DFT results

We ran PBEsol at r2SCAN's lattice on sodium on the copper site adjacent to hydrogen at an interstitial site in cuprite (red copper oxide) (defect charge 0, near-Cs geometry, strictly C1) and found that its average distance between the defect H atom and 3 neighboring Cu atoms is 1.772 Å. When Co(CH2CHCH2)(CO)2 adsorbed on Si-terminated CoSi2(111) is calculated with rev-vdW-DF2 (remark: some starts fell apart, so it may be short-lived), the maximum C–C bond distance in the adsorbate is 1.49 Å and the largest C-O bond length inside the adsorbate is 1.27 Å. We ran transition-state theory on HSE06-D3(BJ)//r2SCAN+rVV10 on the reaction O-H* + SiH(NMe2)3 → O-SiH(NMe2)2* + HNMe2 (first ligand exchange) on hydroxylated monoclinic ZrO₂(1̄11) with 4.5×10¹⁴ cm⁻² bridging OH groups (1.33 nm² supercell) (remark: r2SCAN+rVV10 missed its lab check on barriers; a more strongly bound state lies off this path) and found that its log10 k (s⁻¹) for barrier crossing from the adsorbed state, 100 °C is 4.8, its log10 k (s⁻¹) for barrier crossing from the adsorbed state, 200 °C is 6.4, its log10 k (s⁻¹) for barrier crossing from the adsorbed state, 300 °C is 7.5 and its log10 k (s⁻¹) for barrier crossing from the adsorbed state, 400 °C is 8.2. When the reaction Mo((CH3)3CN)2(N(CH3)2)2* → Mo(CH3C(CH2)(CH3)N)((CH3)3CN)(N(CH3)2)2* + H* on Si-terminated hexagonal MoSi2(10-11) is calculated with harmonic transition-state theory on r2SCAN+rVV10//rev-vdW-DF2 (remark: the same calculation in rev-vdW-DF2 missed its lab check on barriers; a lower path, on which other bonds change too, may exist), the log10(k_1/s⁻¹), forward step, T = 200 °C is -1.7, the log10(k_1/s⁻¹), forward step, T = 300 °C is 0.8, the log10(k_1/s⁻¹), forward step, T = 400 °C is 2.6, the log10 of the site-normalized backward rate constant in s⁻¹ at unit coverages, 300 °C is -6.4 and the log10 of the reactive sticking coefficient at 300 °C is -0.2.